PBEsol on HSE06 geometries run on diamond cubic Si (Fd-3m), Te-vacancy complex (TeSi–VSi), charge -1, spin 1/2, about Cs symmetry, nucleus: Te with 3 Si at 2.62 to 2.64 Å, part of the defect, 3.32 Å from the atom with the most spin finished: spin-up minus spin-down electron count in the atom's Voronoi cell = 0.020 electrons